Simulation summary

According to PET-OMat-S (machine-learned potential), Mn3Fe3Ni4 (P4/mmm) (remark: without LO-TO splitting) has a top optical phonon of 274 cm⁻¹.